r2SCAN+rVV10 predicts that the band of the symmetric N-C stretch of CH3 bonded to N (one mode per cell) at the reacting site after the step SiMe3(NMe2) → SiMe3* + NMe2* on clean germanium (100) surface with p(2×2) dimer buckling (1.3 nm² cell) (remark: the product may have lower forms) has a mean length of the bonds involved in the stretch of 1.452 Å and a Cartesian harmonic force constant k coupling the two atoms along their bond of 20.2 eV/Å².
rev-vdW-DF2 gives the band of the antisymmetric C-H stretch of CH2 bonded to C and Si (mixed with the antisymmetric C-H stretch of CH2 bonded to two C; one mode per cell) at the reacting site after the step O-H* + O-Si(nPr)Cl2* → (O)2Si(nPr)Cl* + HCl (earlier: Si(nPr)Cl3 binds at O-H and loses Cl as HCl) on a-SiO₂ terminated by OH at an areal density of 4.1 nm⁻² (1.5 nm² cell) (remark: one small patch, and a learned potential made the glass; the product may have lower forms) a mean length of the bonds involved in the stretch of 1.107 Å.